## (010) 2-MnP<sub>4</sub> surface (space group P-1), thickness t = 16.1 Å
PBEsol results
remark: doubtful
calculated band gap: 0.00 eV
expt.: bulk MnP4 (monoclinic 8-layer (8L), C2/c): band gap = 0.28 eV (single crystal, thermal gap, twice the resistivity activation energy, resistivity vs temperature)

## cubic PtBi<sub>2</sub>, point defect V<sub>Bi</sub><sup>0</sup>, 24-site supercell, μ_Bi at the Bi-rich limit
PET-OMat-S (machine-learned potential) results
E<sub>f</sub>: 1.40 eV

## CsCl-type LaZn (space group Pm-3m), point defect Sr<sub>La</sub>, sublattice concentration 1/16
PBE results
density of electronic states g(E) within roughly 0.4 eV on either side of the Fermi level: 0.978 states/eV per atom

## (11-20) rhombohedral Ti<sub>4</sub>CrFe<sub>2</sub>Ni surface (space group R3m), thickness t = 6.3 Å
PBE results
remark: doubtful
surface energy: 2.36 J/m²

## δ3-MoN
PBE results
length of lattice vector a: 5.747 Å
c: 5.663 Å
expt.: a = 5.725, c = 5.608 Å (hexagonal, N superlattice)

## trigonal In<sub>6</sub>AsP<sub>2</sub>Sb<sub>3</sub> (space group P31m)
optB88-vdW results
formation energy referenced to the P3m1 phases of In<sub>2</sub>PSb and In<sub>2</sub>AsSb: -0.995 meV/atom

## (010) monoclinic ordered Hf<sub>0.5</sub>Zr<sub>0.5</sub>O<sub>2</sub> surface (space group Pc), thickness t = 10.6 Å
RPBE results
ionisation energy: 6.90 eV

## (001) rocksalt ScN surface (space group Fm-3m), thickness t = 6.8 Å
PBE results
ionisation energy: 3.50 eV

## rhombohedral ScBiO<sub>3</sub> (space group R3c), point defect Fe<sub>Sc</sub>, sublattice concentration 1/6
PBE results
total spin moment per cell: 5 Bohr magnetons
largest on-site spin moment: 3.951 Bohr magnetons

## L12 AgPt3 (space group Pm-3m)
PBEsol results
density of electronic states g(E) within roughly 0.4 eV on either side of the Fermi level: 0.913 states/eV per atom

## (010) orthorhombic TaNbAsP surface (space group Imm2), thickness t = 3.4 Å
PBE results
surface energy: 1.77 J/m²

## tetragonal Fe<sub>2</sub>AsI (space group P4mm), two-dimensional crystal, thickness 1 layer
HSEsol results
net spin moment: 1.58 μ_B/atom

## (10-10) trigonal Pd<sub>3</sub>CuSn<sub>4</sub> surface (space group P-3m1), thickness t = 7.1 Å
optB88-vdW results
remark: doubtful
density of electronic states g(E) within roughly 0.2 eV on either side of the Fermi level: 0.496 states/eV per atom

## tetragonal Ga<sub>2</sub>AlP<sub>3</sub> (space group I-4m2)
HSE06@PBE results
calculated band gap: 2.26 eV

## rhombohedral ordered In<sub>0.5</sub>Al<sub>1.5</sub>O<sub>3</sub> (space group R3), point defect V<sub>Al</sub><sup>0</sup> (site 1 of 3), simulation box of 40 atoms
PBE results
calculated largest gap near E<sub>F</sub>: 3.140 eV
calculated occupied-unoccupied gap: 0.000 eV

## (010) orthorhombic Bi<sub>2</sub>Se<sub>3</sub> surface (space group Pnma), thickness t = 8.2 Å
PET-OMat-S (machine-learned potential) results
surface energy: 0.23 J/m²